ZrNiSb (Pnma) by r²SCAN, with a core hole -> average Ni 2p3/2 core-electron binding energy (CEBE) in the core-hole approach 852.56 eV, largest Ni 2p3/2 core-level shift between any two sites 0.00 eV
Ag2CdGeTe2Se2 (C2), temperature: 300 by Boltzmann equation in the hybrid HSE06 -> orientationally averaged κph at T = 300 K from the BTE with HSE06 force constants 0.955 W/(m K), κL along the lowest-κ direction at 300 K (HSE06, BTE) 0.84 W/(m K), ratio of largest to smallest principal lattice thermal conductivity at 300 K from the phonon Boltzmann equation at the HSE06 level 1.23, phonon ⟨Γ/ω⟩ at 300 K (HSE06, BTE) 5.95 %, off-diagonal fraction κOD/κL at 300 K from phonon Boltzmann transport at the HSE06 level 10.19 %
tetragonal HfSi₂O₆ (P4₂/mnm, tetragonal) by r²SCAN -> shear modulus G 158 GPa, E 396 GPa
Li4PbMnO6 (C2) by Boltzmann equation in the hybrid HSE06 -> average frequency-normalised phonon broadening at 300 K at the HSE06 level 8.0 %
tetragonal Tl₂BaSnTe₄ (I4̄2m, tetragonal) by r²SCAN -> ΔHf -0.77 eV per atom
elpasolite Rb₂NaGaF₆ by HSE06 -> atomic volume 15.2 Å3/atom
orthorhombic ruthenium ditelluride by r²SCAN -> magnetization M 0.00 Bohr magnetons per atom
monoclinic Cu₂CdGeSeS₃ (Cm, monoclinic) by HSE06 -> computed energy gap 1.41 eV
orthorhombic MnCo₃Ga₂ (Cmmm, orthorhombic) by r²SCAN, from the optical spectrum -> plasma frequency ωp of the free electrons 2.91 eV
tetragonal Lu₂TeO₆ (lutetium tellurate) (P4₂/mnm, tetragonal) by r²SCAN -> density 8.12 g cm⁻³, ΔE vs. competing phases 46 meV atom⁻¹, cohesive energy 5.81 eV per atom
monoclinic CrReO₄ (C2/m, monoclinic) by r²SCAN+rVV10 -> ΔHf -2.07 eV per atom
orthorhombic ZnGeAsP (I2₁2₁2₁, orthorhombic) by r²SCANh -> atomic volume 21.1 Å3/atom
cubic RaZrO₃ (Pm3̄m, cubic) by r²SCAN -> atomic volume 15.3 Å3/atom
monoclinic PrBi₃Se₆ (P2₁/m, monoclinic), (101̄) surface plane by r²SCAN+rVV10 (remark: 4f levels left out) -> ionization potential 4.50 eV
tetragonal K₂Ga₃ (I4/mmm, tetragonal) by r²SCAN -> magnetization M 0.00 Bohr magnetons per atom
rhombohedral Sr₆MgZr(BO₃)₆ (R3̄, rhombohedral) by r²SCAN -> shear modulus G 45 GPa, E 114 GPa